First-principles data

crystal  space group  functional  result
orthorhombic CsTl2CdF5  Immm  r²SCAN  first-neighbor distance r(Cd–F) 2.20 Å; first-neighbor distance r(Tl–F) 2.66 Å; first-neighbor distance r(Cs–F) 3.22 Å
tetragonal VPd6Cd  P4/mmm  r²SCAN  Pd–Pd nearest-neighbor distance 2.70 Å; first-neighbor distance r(V–Pd) 2.70 Å; first-neighbor distance r(Pd–Cd) 2.77 Å